Simulation summary

Fr2AsOF5 (I4mm) (ε_[110] = -1.6%, uniaxial) was studied in r²SCAN+D4, where its strain energy equals 0.276 meV/atom and its uniaxial stress (tension positive) equals -0.241 GPa.

Ta2Li2Se3S (P3m1) was studied in r2SCAN, where its Θ_D (elastic) equals 340.5 K.

Co6Ge5Al (Cmmm) was studied in r2SCAN, where its formation energy per atom equals 0.0 eV atom⁻¹.

Hf2MgO5 (Cmcm) was studied in PBEsol, where its formation energy per atom equals -3.4 eV atom⁻¹.